Calculated properties

* titanium nitride (space group Fm-3m), atomic copper adsorbed on the (100) surface, unreconstructed, with the step along [010], on the vicinal (501) surface with terraces 10.5 Å wide, one Cu per 8.4 Å of step, with Cu in the terrace's middle, bonded to 1 Ti of the terrace: PBEsol (remark: not checked against measurements; on a coarse k-mesh; may be a saddle) site energy referenced to the most favourable position at the centre of the terrace 0.13 eV